DFT results

[HSE06 hybrid DFT] Ruddlesden–Popper Sr3Ti2O7, -0.75% isotropic strain within the (100) plane: calculated smallest direct gap = 3.743 eV, energy relative to the unstrained cell = 1.705 meV/atom, mean in-plane stress, positive in tension = -2.514 GPa